At the rMS-RPBEl level, PdFeSc2 (P4/mmm) shows a density of states within about 0.2 eV of the Fermi energy of 0.250 states/eV per atom and a mean carrier speed at the Fermi energy of 5.839 10⁵ m/s. At the r²SCAN+SOC level, Sc3Se2S2 (C2/m) shows a density of states within about 0.2 eV of the Fermi energy of 0.292 states/eV per atom. At the SCAN level, Mo2TaZr (Fm-3m) shows a density of states within about 0.2 eV of the Fermi energy of 1.094 states/eV per atom and a mean carrier speed at the Fermi energy of 5.363 10⁵ m/s. According to HSE06, Co4MoTi5 (P4/mmm) (under biaxial strain of +1.5% in the (110) plane, other dimensions fixed) has a density of states within about 0.2 eV of the Fermi energy of 0.675 states/eV per atom, a strain energy of 7.828 meV atom⁻¹ and a half-trace of the in-plane stress tensor (compression negative) of 5.971 GPa.